Calculated properties

NiRb2Te2 (space group Immm) (+2% strain applied along the [010] axis) was studied in MACE-MPA-0 (machine-learned potential), where its lowest optical phonon at the zone centre (negative if imaginary) equals 42.50 cm⁻¹.
Within optB88-vdW, Zn2MgO3 (space group Cc) (-4.5% strain along [001], no Poisson relaxation) is found to have a hole mass (harmonic mean over directions) of 0.823 m_e.
Within HSE06@PBE, GeSiO4 (space group Cmmm) (+1% uniaxial strain along [100]) is found to have a calculated smallest direct gap of 4.578 eV.
Al2CuAg (space group P4mm) was studied in PBE+SOC, where its density of states within about 0.2 eV of the Fermi level equals 0.351 states/eV per atom.